DFT results

We ran r2SCAN on Sc2TiNbN4 (P2/m) and found that its volume per atom is 10.6 Å³ per atom.

We ran r2SCAN on Nb4AuAlC2 (P-6m2) and found that its volume per atom is 14.8 Å³ per atom.

When La3Ag2In4 (C2/m) is calculated with r2SCAN, the volume per atom is 27.2 Å³ per atom.

When V3PdN (Cmcm) is calculated with r2SCAN, the volume per atom is 12.1 Å³ per atom.

We ran r2SCAN on SrAuIn6 (P4/mmm) and found that its volume per atom is 26.9 Å³ per atom.

When ErAgPb (P-62m) is calculated with r2SCAN, the volume per atom is 24.0 Å³ per atom.

We ran r2SCAN+U on SrCa3Cu2O6 (Cm) and found that its volume per atom is 12.9 Å³ per atom.

We ran r2SCAN on NaPuBe2H8 (P-3) and found that its volume per atom is 10.5 Å³ per atom.

We ran r2SCAN on La2Pd4Sn3Ge (P-4m2) and found that its volume per atom is 22.0 Å³ per atom.

We ran r2SCAN on Mg4HfPd5 (P4/mmm) and found that its volume per atom is 16.3 Å³ per atom.

When Li4CoTiO6 (C2) is calculated with r2SCAN+U, the volume per atom is 8.4 Å³ per atom.

We ran r2SCAN+rVV10 on C8H7ClO3 (P21) and found that its volume per atom is 10.2 Å³ per atom.